When the C_P-P_In associate in InP (indium monophosphide) (charge +1, C3v symmetry, local vibrational mode: the 2nd highest of 8 found about its light atoms, 2-fold degenerate) is calculated with HSE06 at r2SCAN's lattice (remark: further local modes may be missing), the harmonic frequency calculated in the 64-atom host supercell with one k-point is 470 cm-1.
We ran HSE06 hybrid DFT on the Ga_Zr-Nb_Zr associate in baddeleyite (zirconium(IV) oxide) (charge -1, spin 1/2, about C1 symmetry, nucleus: Nb with 7 O at 1.99 to 2.28 Å, part of the defect and with the most spin) and found that its ∫(ρ↑ − ρ↓) dV over the atom's Voronoi cell is 0.765 electrons, its Ns↑ − Ns↓ in the atom's PAW sphere is 0.006 electrons, its site-projected net spin of p character (PAW sphere) is 0.008 electrons and its atomic d spin population ρd (PAW sphere) is 0.745 electrons.
When the reaction Se-Se + HCl → Se-Cl + H-Se of one molecule with one Se-Se bond in GeSe2 with an amorphous structure (at one 2.44 Å bond picked as typical, with the attacked Se bonded to 1 Ge and 1 Se, and the leaving Se to 1 Ge and 1 Se at an angle of 93° to the bond) is calculated with r2SCAN+rVV10 (remark: a learned potential made the glass; other bonds change too; the gap nearly closes, so one determinant may be unreliable), the ΔZPE‡ relative to the separated gas molecule and glass host is -0.04 eV.
When an O atom (bonded to 1 In and 2 Ga; 3.49 Å from the defect) at interstitial H (charge -1; as a hydroxyl; nearest metals Ga at 2.3 Å, Ga at 2.6 Å, In at 2.6 Å, Ga at 2.7 Å and In at 2.7 Å) in non-crystalline In-Ga oxide of metal composition In:Ga = 1:1 is calculated with r2SCAN meta-GGA (remark: not checked against measurements; a learned potential made the glass; metals trap two of the electrons, and in HSE06 such forms are almost never as stable as charge +1; includes a lasting rearrangement of the glass; without the cell's charged background, about 0.2 eV higher per unit of positive charge; with the core hole its sign may differ), the O 1s XPS binding energy shift (initial-state approximation) referenced to the mean of all O sites in the defect-free film is -0.35 eV and the O 1s binding energy shift in the initial-state approximation, relative to the same atom without the defect is -0.02 eV.
We ran r2SCAN+rVV10 on the reaction Al(NMe2)* + F* + Ga(NMe2)3(g) → Al(NMe2)2* + GaF(NMe2)2(g) at a top Al atom (originally bonded to 6 F) on α-AlF3(01-12) at its sixfold-coordinated site (1.92 nm² surface cell) (remark: not checked against measurements; a state may be metastable) and found that its reaction energy for uptake of the ligand is 0.66 eV.
We ran HSE06 hybrid DFT on free-standing 1T-PtS2 monolayer with Os at the Pt site (remark: such values missed their lab check) and found that its (+/0) defect level above the top of the valence band is 0.39 eV, its donor ionization energy (+/0) is 2.30 eV, its ε(+1/0) vs. vacuum is -6.63 eV, its acceptor ionization energy (0/−) is 1.72 eV, its (0/−) defect level below the bottom of the conduction band is 0.97 eV and its ε(0/-1) vs. vacuum is -5.30 eV.
We ran PBE0-D3(BJ)/SMD//B3LYP-D4 on OH⁻ attack on the Si–N bond of Si(SiH3)2(NH2)–NHSiH3 (SiRN cluster model) in water (plus 3 explicit H2O, etchant conc. 1 M, proceeding associatively) (remark: this method missed its lab check; the change with temperature is unreliable; ωB97M-V's Si-N barriers are far below those from measured etch rates) and found that its log10(k_Eyring/s⁻¹) per bond at 80 °C with 1 mol/L etchant is 2.2.
We ran transition-state theory on RPBE//r2SCAN+rVV10 on the etch step CHF3(g) → CHF2 (on 2 Zr) + F (on 1 Zr) (CHF3 breaking its C-F bond) on bare ZrN(100) (1.36 nm² cell) (remark: not checked against measurements; its electronic state is in doubt) and found that its log10 of the pseudo-first-order rate constant in s⁻¹ per free site, from the gas at 1 Torr and 25 °C is -11.1, its log10 of the pseudo-first-order rate constant in s⁻¹ per free site, from the gas at 1 Torr and 250 °C is -5.2 and its log10 of the pseudo-first-order rate constant in s⁻¹ per free site, from the gas at 1 Torr and 600 °C is -1.8.
When an isolated bismuth adatom on the clean (0001) face of alpha-phase Al2O3 is calculated with HSE06//r2SCAN+rVV10 (remark: the same calculation in r2SCAN+rVV10 missed its lab check on barriers), the lowest-barrier direction's hop activation energy is 0.422 eV.
We ran optB88-vdW//rev-vdW-DF2 on Pt(CH2CHCH2)2* on Si-terminated PtSi(011) (b < a < c) at a preadsorbed H coverage of 2.5 nm⁻² (surface cell area 1.58 nm²) (remark: the same calculation in rev-vdW-DF2 missed its lab check on clean surfaces) and found that its adsorbate binding energy (negative = attractive) is -3.80 eV and its ΔE_ads relative to the clean surface (positive = weaker adsorption) is 0.14 eV.
When interstitial O near the interface of SiO2 on 4H-SiC(11-20) (7.4 Å into the 4H-SiC from interface 2, bonded to 1 C + 2 Si at charge +2, bonded to 4 Si at charge -2) is calculated with TASK (remark: one site in one model; shallow levels aren't counted; its depth differs with its charge), the q(EF = E_VBM), 4H-SiC is 0.00 e and the q(EF = EC), 4H-SiC is -2 e.
When H2O adsorbed on Mo(110) precovered with 1.1 PhMe per nm² (surface cell area 1.75 nm²) is calculated with RPBE//rev-vdW-DF2 (remark: the same calculation in rev-vdW-DF2 missed its lab check on clean surfaces; the clean surface's cell may differ in width), the ΔE_ads relative to the clean surface (positive = weaker adsorption) is 0.06 eV.
We ran rev-vdW-DF2 on an ordered monolayer of the phosphonic acid C12H27O3P (R-PO(OH)2 → RPO3H* + ½ H2, R = dodecyl) on bare Pd(111) surface (surface density 4.36 molecules per nm², 2 in each cell) (remark: this kind of calculation missed its lab check; r2SCAN+rVV10's magnetism here may be an artefact; without spin, though the layer may be magnetic) and found that its ML thickness (top atom of uncoated substrate to top atom of film, leaving out H) is 14.5 Å.
When a vacancy of O next to a vacancy of O in alpha-quartz SiO2 (P3221) (net spin 1 μB at charge +3 and 0 μB at charge +2, in a metastable form at charge +2) is calculated with HISS (remark: one charge is never the lowest (negative U); an unsure charge correction; one vibration describes it poorly; such barriers missed their lab check, and real ones can be far lower), the Marcus electron-capture barrier, q = +3 is 1.53 eV, the classical hole trapping barrier from configuration-coordinate potential energy curves, defect charge +2 before capture is 0.17 eV and the Marcus-theory energy barrier to hole capture, initial charge +2 is 0.01 eV.
We ran TASK on a near-interface V_O–H defect in the a-Al2O3/β-Ga2O3(-201) stack (3.1 Å into the a-Al2O3 from interface 1) (remark: one site in one model; shallow levels aren't counted; the passivant doesn't stay bonded at the defect; includes a wider rearrangement of the stack; its depth differs with its charge) and found that its stable charge state q for EF at valence-band maximum of β-Ga2O3 is 3 e and its favored defect charge state with the Fermi level at EC of β-Ga2O3 is 1 e.
We ran transition-state theory with Eckart tunneling on ωB97M-V//ωB97X-D3(BJ) on the reaction of TiF2I2 with HF to form TiF3I and HI in the gas phase (remark: this method missed its lab check on rates) and found that its log10 P_rxn (per collision, T = 100 °C, high-pressure limit) is -7.4, its log10 P_rxn (per collision, T = 200 °C, high-pressure limit) is -6.7, its log10 P_rxn (per collision, T = 300 °C, high-pressure limit) is -6.2 and its log10 P_rxn (per collision, T = 400 °C, high-pressure limit) is -5.8.